DFT results

We ran HISS+SOC on ordered Cs0.5Li0.5CuBr2 (100) in I222, no. 23 (9.8 Å film) and found that its IP is 7.15 eV.